| Crystal | Space group | Case | Functional | Remark | Formation energy with Fermi level in mid gap [eV] |
|---|---|---|---|---|---|
| Mg2CdZnO4 | I-42m | Li dopant on a Cd site, growth conditions most conducive to defect formation | r²SCAN with HSE06 band edges | further charges may be stable | 1.07 |
| CdZnO2 | Pna21 | Zn vacancy, in the growth that favours it most | r²SCAN with HSE06 band edges | further charges may be stable | 4.59 |
| SnGeO4 | I41md | N on O's site, site 8b at 0 0.19 0.73, in the growth that favours it most | r²SCAN with HSE06 band edges | - | 2.54 |
| Hf3SiO8 | I-42m | P dopant on a Si site, growth conditions most conducive to defect formation | r²SCAN with HSE06 band edges | further charges may be stable | -0.33 |
| RbYS2 | R-3m | Y interstitial, growth conditions most conducive to defect formation | r²SCAN+rVV10 with HSE06 band edges | further charges may be stable | 1.62 |
| grossite CaAl4O7 | - | N dopant on an O site, at (0.19, 0.44, 0.08), Wyckoff 8f, defect E_form minimized over allowed chemical potentials | r²SCAN with HSE06 band edges | - | 1.73 |
| rock-salt ScN | Fm-3m | Sc vacancy, in the growth that favours it most | r²SCAN with HSE06 band edges | further charges may be stable | 5.78 |
| Cu2In2Te3S | C2 | F dopant on a S site, growth conditions most conducive to defect formation | r²SCAN+rVV10 with HSE06 band edges | further charges may be stable | 1.58 |
| CuInTe2 | I-42d | interstitial H, in the growth that favours it most | r²SCAN+rVV10 with HSE06 band edges | - | 1.98 |
| Mg2TeSe | Cm | Li dopant on a Mg site, 2a site, fractional coordinates 0.75, 0, 0.21, growth limit where the defect forms most readily | r²SCAN+rVV10 with HSE06 band edges | further charges may be stable | 0.34 |
| Sr3WO6 | R-3 | N dopant on an O site, at (0.03, 0.17, 0.9), Wyckoff 18f, defect E_form minimized over allowed chemical potentials | r²SCAN with HSE06 band edges | further charges may be stable | 1.92 |
| MgZnTeSe | R3m | F dopant on a Te site, growth conditions most conducive to defect formation | r²SCAN+rVV10 with HSE06 band edges | - | 2.55 |
| HgGa4As4Se | R3m | Tm dopant on a Hg site, growth conditions most conducive to defect formation | r²SCAN+rVV10 with HSE06 band edges | - | 1.46 |
| Ba5Sb4 | Cmce | N dopant on a Sb site, at (0, 0.11, 0.61), Wyckoff 8f, defect E_form minimized over allowed chemical potentials | r²SCAN+rVV10 with HSE06 band edges | further charges may be stable | 2.40 |
| Zn2SnO4 | Cmmm | N dopant on an O site, Wyckoff position 4g (0.25, 0, 0), chemical potential limit giving the lowest defect formation energy | r²SCAN with HSE06 band edges | further charges may be stable | 2.88 |
| romarchite (SnO) | - | Cl dopant on an O site, growth conditions most conducive to defect formation | r²SCAN+rVV10 with HSE06 band edges | further charges may be stable | 2.35 |
| Sc4C3 | I-43d | Zn dopant on a Sc site, growth conditions most conducive to defect formation | r²SCAN with HSE06 band edges | - | 1.45 |
| ZnBeTe2 | Pmn2_1 | Al dopant on a Be site, growth conditions most conducive to defect formation | r²SCAN+rVV10 with HSE06 band edges | - | 0.69 |
| Ca2SiS4 | Pnma | interstitial Si, in the growth that favours it most | r²SCAN with HSE06 band edges | - | 3.21 |
| AgAl3As2Te2 | P-4m2 | F on Te's site, in the growth that favours it most | r²SCAN+rVV10 with HSE06 band edges | - | 1.49 |
| epsilon-Bi2O3 | - | F dopant on an O site, 4c site at fractional coordinates (0.25, 0.25, 0.49), growth optimized for forming this defect | r²SCAN with HSE06 band edges | - | -0.33 |
| Ga2SiS | I-42d | Si vacancy, in the growth that favours it most | r²SCAN with HSE06 band edges | further charges may be stable | 1.68 |
| AsP5 | Cm | Ge dopant on a P site, 2a site, fractional coordinates 0.04, 0, 0.49, growth limit where the defect forms most readily | r²SCAN+rVV10 with HSE06 band edges | - | 0.37 |
| Ba10Bi7Sb3O30 | P-1 | Bi vacancy, 2i site at (0.4, 0.8, 0.4), under the growth conditions most favorable for the defect | r²SCAN with HSE06 band edges | further charges may be stable | 1.05 |